| crystal | symmetry | case | functional | remark | result |
|---|---|---|---|---|---|
| rutile (TiO₂) | - | nearest-neighbor Al_Ti–V_O pair, charge 0, spin 1/2, about C1 symmetry, nucleus: Ti with 6 O at 1.99 to 2.08 Å, with the most spin | DD-PBE0 on HSE06 geometries | - | integrated spin magnetization in the atom's Voronoi volume 0.603 electrons |
| Ta | Im-3m | dissolved Ni | RPBE on r2SCAN geometries | the same calculation in r2SCAN missed its lab check | Q_int (equilibrium, from the most stable site) 2.50 eV |